Computed values

Formula & System & Theory & Remark & Result \\
\hline
freestanding (010)-oriented antipolar Pbca ZrO₂ thin film with a thickness of 6 cation layers & indexed on a 10.1 × 5.3 × 5.1 Å cell, at +3% biaxial strain, bare & r²SCAN+rVV10 & this method missed its lab check; it may have no barrier to the lower form; only metastable & change from the bulk in the spacing between cation layers 1 and 2 (counted from the surface, mean of both faces) -1.3 %; change from the bulk in the spacing between cation layers 2 and 3 (counted from the surface, mean of both faces) 3.4 %; change from the bulk in the spacing between cation layers 3 and 4 (counted from the surface, mean of both faces) -0.4 % \\
the reaction chd* → cyclo[CH2CHCHCHCHCH]* + H* on Ru(0001) precovered with 9.8 O per nm² & 1.02 nm² cell, chd: 1,3-cyclohexadiene & optB88-vdW//rev-vdW-DF2 & not checked against measurements; the layer rearranges into a higher form than its reference, and a lower one may exist; an adsorbed state may be short-lived & reaction energy (each species adsorbed separately) -0.19 eV \\